First-principles data

1. Cs2KTlAs2 [Ibam, orthorhombic]: r2SCAN+rVV10 field gradient Vzz (Cs) -8.17 ×10²¹ V/m², field gradient's asymmetry (Cs) 0.36, quadrupole coupling size (Cs) 0.678 MHz, highest NQR line (Cs) 0.143 MHz, field gradient Vzz (K) 2.38 ×10²¹ V/m², field gradient's asymmetry (K) 0.98